Calculated properties

| formula | symmetry | system | method | remark | result |
|---|---|---|---|---|---|
| Cl-terminated Si(100)-(2×1) (one Cl per dimer atom) | - | surface Si atom (bonded to Cl and 3 Si; 1.9 Å below the surface's top heavy atom; one of 8 alike) | r2SCAN+rVV10 | - | bond length Si-Cl 2.06 Å; shortest bond length Si-Si 2.35 Å; longest bond length Si-Si 2.42 Å |
| wurtzite CdSe | P6₃mc | point defect Sb_Se | r2SCAN+rVV10 | - | distance from the Sb atom to its nearest neighbour, Se (charge +3) 2.67 Å; displacement of the Sb atom from the lattice site (charge +3) 2.30 Å; distance from the Sb atom to its nearest neighbour, Cd (charge +1) 2.77 Å; displacement of the Sb atom from the lattice site (charge +1) 0.02 Å; distance from the Sb atom to its nearest neighbour, Cd (charge 0) 2.71 Å; displacement of the Sb atom from the lattice site (charge 0) 0.06 Å |
| bare molybdenum(110) | - | reaction TiCl4 → TiCl2* + Cl* + Cl* (in which further bonds part too), in-plane cell area 1.12 nm² | r2SCAN+rVV10 | not checked against measurements; other bonds change too | reaction energy (from the separated reactants to the adsorbed products) -4.16 eV |
| amorphous HfO₂ with 6.7 OH per 100 Å² of surface | - | MoCl5 adsorbed on a full inhibitor layer of aniline (bound by aniline + OH* → C6H6N* + H2O; 4.2 per nm²), less one molecule per cell,, in-plane cell area 1.19 nm² | transition-state theory on r2SCAN+rVV10 | not checked against measurements; one patch of a glass that a learned potential made; with estimated vibrations | Arrhenius activation energy of molecular desorption (400 °C) 1.83 eV; log10 of the prefactor of molecular desorption in s⁻¹ (400 °C) 19.4; log10 of the rate constant of molecular desorption in s⁻¹ (250 °C) 1.8; log10 of the rate constant of molecular desorption in s⁻¹ (400 °C) 5.7; log10 of the rate constant of molecular desorption in s⁻¹ (550 °C) 8.2 |
| non-crystalline Ga₂O₃ | - | O atom (bonded to 3 Ga; 3.50 Å from the defect) at interstitial H (charge -1; as a hydroxyl; nearest metals Ga at 2.5 Å, Ga at 2.6 Å, Ga at 2.6 Å, Ga at 2.7 Å and Ga at 3.0 Å) | HSE06 on r2SCAN geometries | such values missed their lab check; a learned potential made the glass; metals trap two of the electrons, and in HSE06 such forms are almost never as stable as charge +1 | quadrupole coupling C_Q of ¹⁷O 5.34 MHz |
| aqueous conversion of [Bi(C6H4O2)(H2O)3]⁺ (roughly square pyramidal, singlet, ligand bound by 2 phenolic O) to [Bi(C6H4O2)(H2O)4]⁺ (octahedral, singlet, ligand bound by 2 phenolic O) | - | balanced by liquid water; ligand, in any protonation state: catecholate | LC-ωPBE-D3(BJ)/SMD//B3LYP-D4 with no outer waters | not checked against measurements | standard Gibbs energy change at 25 °C 9.1 kJ/mol |
| bare cobalt(0001) | - | reaction Ru(EtCp)2 → Ru(EtCp)* + EtCp* (Ru(EtCp)2 = bis(ethylcyclopentadienyl)ruthenium) at a full inhibitor layer of acetylacetone (enol) (bound by Hacac → C5H7O2* + ½ H2; 2.7 per nm²), in-plane cell area 1.47 nm² | r2SCAN+rVV10 | not checked against measurements; from a constrained structure, not a true saddle | transition-state energy (relative to the separated reactants) 4.67 eV; activation barrier (from the adsorbed state) 5.44 eV; shift of the transition-state energy by the inhibitor (inhibited less uninhibited surface, each at its best site) 5.28 eV |
| gas-phase reaction Zr(NHtBu)4 → Zr(NHtBu)3 + NHtBu | - | - | PBE0-D3(BJ) | - | Zr-N distance to the leaving ligand in the reactant 2.057 Å; total Wiberg-Mayer bond order to the leaving ligand 0.97; relaxed force constant of the bond that breaks 265 N/m; Bader charge on the leaving ligand in the reactant -0.61 e; electronic dissociation energy to unrelaxed fragments 421 kJ/mol |